Computed values

[vdW-DF3-opt2] Sc3Ir2Sn [P4/mmm]: DOS within ~0.2 eV of EF = 0.433 states/eV per atom